First-principles data

- AlAs₀.₁₈₇₅P₀.₁₈₇₅Sb₀.₆₂₅/InₓAl₁₋ₓAs (x = 0.3125) on a (110) InP substrate: HSE06 + spin-orbit coupling CBM of the second layer relative to the first layer -0.0759 eV, VBM of the first layer relative to the second layer 0.382 eV, calculated bandgap of the first layer 1.33 eV, calculated bandgap of the second layer 1.63 eV
- GaAs₁₋ₓPₓ (x = 0.75)/InₓAl₁₋ₓP (x = 0.375) on a (001) GaAs₀.₂₅P₀.₇₅ substrate: HSE06 + spin-orbit coupling CBM of the second layer relative to the first layer -0.435 eV, VBM of the first layer relative to the second layer 0.385 eV, calculated bandgap of the first layer 2.09 eV, calculated bandgap of the second layer 2.04 eV
- ZnS₁₋ₓTeₓ (x = 0.375)/AlAs₁₋ₓPₓ (x = 0.75) on a (110) Ge substrate: HSE06 + spin-orbit coupling (remark: this method failed a lab check: barrier for electrons) CBM of the second layer relative to the first layer -0.133 eV
- InₓAl₁₋ₓAs (x = 0.5)/InₓAl₁₋ₓP (x = 0.9375) on a (001) InP substrate: HSE06 + spin-orbit coupling CBM of the second layer relative to the first layer -0.140 eV, VBM of the first layer relative to the second layer 0.194 eV, calculated bandgap of the first layer 1.43 eV, calculated bandgap of the second layer 1.48 eV
- In₀.₁₈₇₅Ga₀.₈₁₂₅As₀.₁₈₇₅Sb₀.₈₁₂₅/GaSb on a (001) GaSb substrate: HSE06 + spin-orbit coupling CBM of the second layer relative to the first layer 0.296 eV, VBM of the first layer relative to the second layer -0.0506 eV, calculated bandgap of the first layer 0.344 eV, calculated bandgap of the second layer 0.589 eV
- PbZrO3/SrZrO3 on LaInO3(001): a dielectric-dependent hybrid + spin-orbit coupling (remark: this method failed a lab check: barrier for electrons) CBM of the second layer relative to the first layer 1.08 eV
- Al0.9375Ga0.0625As0.625P0.375/Al0.5Ga0.5As0.375P0.625 on GaP(001): HSE06 + spin-orbit coupling CBM of the second layer relative to the first layer 0.206 eV, VBM of the first layer relative to the second layer -0.0682 eV, calculated bandgap of the first layer 1.77 eV, calculated bandgap of the second layer 1.91 eV
- β-Al₀.₂₅In₀.₂₅Ga₁.₅O₃/β-(AlₓGa₁₋ₓ)₂O₃ (x = 0.375) on a (001) β-Ga₂O₃ substrate: a dielectric-dependent hybrid + spin-orbit coupling CBM of the second layer relative to the first layer 0.641 eV, calculated bandgap of the first layer 5.04 eV, calculated bandgap of the second layer 5.71 eV
- InAs/In₀.₈₁₂₅Ga₀.₁₈₇₅As₀.₀₆₂₅P₀.₉₃₇₅ on a (001) In₀.₈₁Al₀.₁₉As substrate: HSE06 + spin-orbit coupling CBM of the second layer relative to the first layer 0.476 eV, VBM of the first layer relative to the second layer 0.275 eV, calculated bandgap of the first layer 0.313 eV, calculated bandgap of the second layer 1.06 eV
- β-(AlₓGa₁₋ₓ)₂O₃ (x = 0.375)/β-Ga₂O₃ on a (001) β-Ga₂O₃ substrate: a dielectric-dependent hybrid + spin-orbit coupling CBM of the second layer relative to the first layer -0.633 eV, calculated bandgap of the first layer 5.71 eV, calculated bandgap of the second layer 5.04 eV
- MgS0.625Te0.375/MgS0.5Se0.5 on InP(001): HSE06 + spin-orbit coupling CBM of the second layer relative to the first layer -0.118 eV, VBM of the first layer relative to the second layer 1.17 eV, calculated bandgap of the first layer 2.73 eV, calculated bandgap of the second layer 3.79 eV
- ZnₓCd₁₋ₓSe (x = 0.5625)/InₓGa₁₋ₓP (x = 0.6875) on a (110) Ge₀.₈₇₅Sn₀.₁₂₅ substrate: HSE06 + spin-orbit coupling (remark: this method failed a lab check: barrier for electrons) CBM of the second layer relative to the first layer 0.142 eV
- InₓGa₁₋ₓP (x = 0.8125)/InP on a (001) InP substrate: HSE06 + spin-orbit coupling CBM of the second layer relative to the first layer -0.0552 eV, VBM of the first layer relative to the second layer 0.0711 eV, calculated bandgap of the first layer 1.37 eV, calculated bandgap of the second layer 1.38 eV
- Si₁₋ₓGeₓ (x = 0.3125)/Si₁₋ₓGeₓ (x = 0.84375) on a (001) Si substrate: HSE06 + spin-orbit coupling CBM of the second layer relative to the first layer 0.212 eV, VBM of the first layer relative to the second layer -0.556 eV, calculated bandgap of the first layer 0.896 eV, calculated bandgap of the second layer 0.552 eV
- GaAs/GaP on GaAs0.125P0.875(001): HSE06 + spin-orbit coupling CBM of the second layer relative to the first layer 0.00150 eV, VBM of the first layer relative to the second layer 0.680 eV, calculated bandgap of the first layer 1.47 eV, calculated bandgap of the second layer 2.15 eV
- In0.8125Al0.1875As/In0.6875Al0.25Ga0.0625As0.9375P0.0625 on InP(001): HSE06 + spin-orbit coupling CBM of the second layer relative to the first layer 0.126 eV, VBM of the first layer relative to the second layer 0.0953 eV, calculated bandgap of the first layer 0.751 eV, calculated bandgap of the second layer 0.972 eV
- Hg₀.₃₁₂₅Cd₀.₂₅Mg₀.₄₃₇₅S₀.₆₈₇₅Se₀.₃₁₂₅/HgₓMg₁₋ₓSe (x = 0.25) on a (001) Hg₀.₂₅Mg₀.₇₅Se substrate: HSE06 + spin-orbit coupling CBM of the second layer relative to the first layer 0.284 eV, calculated bandgap of the second layer 2.11 eV
- In0.25Ga0.75As0.125P0.875/Al0.3125Ga0.6875P on GaAs0.25P0.75(001): HSE06 + spin-orbit coupling CBM of the second layer relative to the first layer -0.208 eV, VBM of the first layer relative to the second layer 0.334 eV, calculated bandgap of the first layer 2.01 eV, calculated bandgap of the second layer 2.14 eV
- Al0.5Ga0.5Sb/In0.125Al0.875As0.125Sb0.875 on InAs0.9375Sb0.0625(001): HSE06 + spin-orbit coupling CBM of the second layer relative to the first layer 0.0661 eV, VBM of the first layer relative to the second layer 0.204 eV, calculated bandgap of the first layer 1.19 eV, calculated bandgap of the second layer 1.46 eV
- GaSb/InₓAl₁₋ₓSb (x = 0.125) on a (001) In₀.₁₈₇₅Al₀.₈₁₂₅Sb substrate: HSE06 + spin-orbit coupling CBM of the second layer relative to the first layer 0.682 eV, VBM of the first layer relative to the second layer 0.460 eV, calculated bandgap of the first layer 0.305 eV, calculated bandgap of the second layer 1.45 eV
- β-Ga₂O₃/β-AlGaO₃ on a (−201) β-Al₀.₅Ga₁.₅O₃ substrate: a dielectric-dependent hybrid + spin-orbit coupling CBM of the second layer relative to the first layer 0.866 eV, calculated bandgap of the first layer 5.16 eV, calculated bandgap of the second layer 6.23 eV
- AlₓGa₁₋ₓSb (x = 0.0625)/AlₓGa₁₋ₓSb (x = 0.4375) on a (001) InAs substrate: HSE06 + spin-orbit coupling CBM of the second layer relative to the first layer 0.298 eV, VBM of the first layer relative to the second layer 0.164 eV, calculated bandgap of the first layer 0.652 eV, calculated bandgap of the second layer 1.11 eV
- In0.625Ga0.375P0.625Sb0.375/Cd0.8125Mg0.1875S0.875Te0.125 on AlAs0.5625Sb0.4375(110): HSE06 + spin-orbit coupling (remark: this method failed a lab check: barrier for electrons) CBM of the second layer relative to the first layer -0.223 eV
- Ge/Si0.65625Ge0.34375 on Ge(110): HSE06 + spin-orbit coupling CBM of the second layer relative to the first layer -0.245 eV, VBM of the first layer relative to the second layer 0.390 eV, calculated bandgap of the first layer 0.716 eV, calculated bandgap of the second layer 0.861 eV
- AlAs/Ge on a (110) Ge substrate: HSE06 + spin-orbit coupling (remark: this method failed a lab check: barrier for electrons) CBM of the second layer relative to the first layer 0.00657 eV [experiment: the interface of Ge with AlAs: conduction band offset = 0.55 eV (AlAs's edge is the higher, 300 K)]
- Zn0.75Mg0.25Se/Ge0.875Sn0.125 on Ge0.875Sn0.125(110): HSE06 + spin-orbit coupling (remark: this method failed a lab check: barrier for electrons) CBM of the second layer relative to the first layer -0.325 eV
- InₓGa₁₋ₓAs (x = 0.6875)/InₓAl₁₋ₓAs (x = 0.6875) on a (001) In₀.₆₂₅Al₀.₃₇₅As substrate: HSE06 + spin-orbit coupling CBM of the second layer relative to the first layer 0.377 eV, VBM of the first layer relative to the second layer 0.149 eV, calculated bandgap of the first layer 0.464 eV, calculated bandgap of the second layer 0.990 eV
- InₓGa₁₋ₓP (x = 0.5)/In₀.₆₈₇₅Al₀.₁₂₅Ga₀.₁₈₇₅P on a (001) GaAs substrate: HSE06 + spin-orbit coupling CBM of the second layer relative to the first layer -0.0711 eV, VBM of the first layer relative to the second layer -0.00293 eV, calculated bandgap of the first layer 1.94 eV, calculated bandgap of the second layer 1.87 eV
- Si₁₋ₓGeₓ (x = 0.6875)/Ge on a (001) Si₀.₃₁₂₅Ge₀.₆₈₇₅ substrate: HSE06 + spin-orbit coupling CBM of the second layer relative to the first layer 0.0925 eV, VBM of the first layer relative to the second layer -0.324 eV, calculated bandgap of the first layer 0.931 eV, calculated bandgap of the second layer 0.699 eV
- GaAs/GaP on a (001) GaAs₀.₈₁₂₅P₀.₁₈₇₅ substrate: HSE06 + spin-orbit coupling CBM of the second layer relative to the first layer 0.00404 eV, VBM of the first layer relative to the second layer 0.364 eV, calculated bandgap of the first layer 1.35 eV, calculated bandgap of the second layer 1.72 eV
- AgTaₓNb₁₋ₓO₃ (x = 0.25)/PbHfO₃ on a (001) NdScO₃ substrate: a dielectric-dependent hybrid + spin-orbit coupling (remark: this method failed a lab check: barrier for electrons) CBM of the second layer relative to the first layer 0.784 eV
- Ge/Si₁₋ₓGeₓ (x = 0.71875) on a (110) Ge substrate: HSE06 + spin-orbit coupling CBM of the second layer relative to the first layer -0.0289 eV, VBM of the first layer relative to the second layer 0.190 eV, calculated bandgap of the first layer 0.716 eV, calculated bandgap of the second layer 0.878 eV